Simulation summary

- Al2YLaO6 [Pmn2_1]: DFT-HSE06 calculated smallest direct gap 6.25 eV, calculated band gap including spin-orbit coupling 6.23 eV